We ran DFT-r2SCAN on a Si dangling bond bonded to two C atoms and one N atom near the interface between nitrided SiO₂ and 4H-SiC(112̄0) (0.6 Å into the 4H-SiC from interface 2, total charge 0, reaction: Si-H → bare Si + H on a nearby anion) (remark: one path at one site in one model; only H's modes are counted; the same calculation in HSE06 missed its lab check) and found that its zero-point energy correction to the forward activation energy, with hydrogen is -0.069 eV, its change in forward barrier height due to zero-point energy, deuterated is -0.049 eV, its ZPVE correction to the reverse reaction barrier with H is -0.161 eV, its ΔZPE‡_rev (D) is -0.114 eV, its ZPE correction to the reaction energy (H) is 0.092 eV and its ΔE_ZPE (reaction, D) is 0.065 eV. We ran DFT-r2SCAN on regular silicon-silicon bond near the interface of SiO₂ on Si(001) (0.2 Å into the amorphous SiO2 from interface 2, total charge 0, reaction: Si-Si + NH3 → Si-NH2 + H-Si) (remark: one path at one site in one model; the bonds that change differ from those named; only H's modes are counted; not checked against measurements) and found that its zero-point energy correction to the forward activation energy, with hydrogen is -0.190 eV, its change in forward barrier height due to zero-point energy, deuterated is -0.134 eV, its ZPVE correction to the reverse reaction barrier with H is -0.067 eV, its ΔZPE‡_rev (D) is -0.048 eV, its ZPE correction to the reaction energy (H) is -0.122 eV and its ΔE_ZPE (reaction, D) is -0.086 eV.